| Formula | Case | Method | Remark | Mean Mn–N bond distance [Å] | Mean bridged Mn-Mn distance [Å] | Shortest intermolecular d(Si···H) [Å] | Shortest intermolecular d(C···H) [Å] | Shortest intermolecular H···H distance [Å] |
|---|---|---|---|---|---|---|---|---|
| solid Mn2(C4H14NSi2)4 (C4H14NSi2 has SMILES C[SiH](C)[N-][SiH](C)C) | P-1 phase, molecular solid, 1 formula unit in each primitive cell | rev-vdW-DF2 | the crystal's bond lengths may be wrong, to judge by measurements | 2.040 | 2.655 | 3.25 | 2.91 | 2.37 |